compound	symmetry	case	theory	hydrolysis reaction energy ΔE for NH3 generation [eV per H₂O]
Y2Zr2N3	No. 12	anion: N	DFT (r2SCAN)	-3.85